We ran DFT-PBEsol on Fe₄NiPt₃ (I4/mmm) and found that its calculated density is 14.04 g/cm³, its nearest-neighbor distance averaged over all atoms is 2.622 Å, its length of lattice vector a is 5.275 Å, its unit-cell parameter c is 7.372 Å, its Pt–neighbour distance averaged over the 12 closest atoms is 2.627 Å and its Ni–neighbour distance averaged over the 12 closest atoms is 2.627 Å. When Co₃Ni₅ (P2/m) is calculated with EAM (force field), the volume per atom is 11 Å^3/atom. We ran SevenNet-0 (machine-learned potential) on Zr₃Ir₂Cu (Cmmm) (remark: doubtful: it relaxed to a cell whose proportions differ from the given one's by over 8%) and found that its volume per atom is 18 Å^3/atom. When BeAg₂SnSe₄ (I-4) is calculated with N12-SX, the calculated VBM–CBM gap is 1.4 eV. When tin replacing silicon in BeAg₂SiTe₄ (I-4) (1 in every 4 substituted) is calculated with DFT-PBEsol, the substitution energy is -0.2 eV. When germanium replacing arsenic (site 2 of 2) in ordered NbAs₀.₂₅P₀.₇₅ (Pm) (1 in every 4 substituted) is calculated with DFT-HSE06 (remark: doubtful: the cell isn't fully relaxed), the calculated gap between the highest occupied and lowest unoccupied levels is 0.000 eV. When molybdenum replacing titanium in Hf₂TiInN (P4/mmm) (1 in every 6 substituted) is calculated with DFT-PBEsol, the substitution energy is 1.2 eV. When undoped CuInS2 (chalcopyrite, I-42d) is measured, the band gap is 1.5 eV. We ran DFT-r2SCAN on Li substituting for In in chalcopyrite CuInS2 (I-42d) (25% Li) and found that its calculated widest DOS gap near the Fermi level EF is 0.893 eV and its calculated gap between the highest occupied and lowest unoccupied levels is 0.000 eV. When a neutral antimony-site vacancy (site 1 of 5) in Bi₅Sb₇ (Cm) (36-atom supercell, Bi-rich conditions) is calculated with optB86b-vdW (remark: doubtful: it includes the strain energy of another functional's geometry), the defect formation enthalpy ΔHf is 1.2 eV. When Nb₂Mo₃(10-11) (R-3m) (11.2 Å thin film) is calculated with HSEsol, the vacuum work function is 3.4 eV. When MoWVReS8 (Cm) is calculated with HSE06+D3(BJ) (remark: doubtful: it includes the strain energy of another functional's geometry), the ΔH_mix relative to W₂VReS₈ (Imm2) and Mo₂VReS₈ (Imm2) is -1.160 meV atom⁻¹. We ran DFT-PBEsol on a (110) slab of Ti₂NbSb (ca. 10 Å thick, in the ordered crystal's own setting, outermost Sb sites occupied by P) and found that its vacuum work function is 4.1 eV. When Na₂HgSnSe₄ (I-4) is calculated with PET-OMAD-S (machine-learned potential), the bulk elastic modulus is 24 GPa. We ran DFT-PBEsol on the (10-10) surface of HfZr2Co3 (P-3m1) (11.5 Å film) (remark: doubtful) and found that its magnetization M is 0.1 μB per atom. We ran r2SCAN+D3(BJ) on the (100) surface of CaPd2PAs (I4mm) (6.3 Å film) and found that its near-Fermi-level density of states (DOS, window half-width ≈ 0.2 eV) is 0.362 states/eV per atom. We ran DFT-PBEsol on Li₂O(001) (P4₂/mnm) (13.8 Å thin film) and found that its E_vac − E_CBM is 1.8 eV.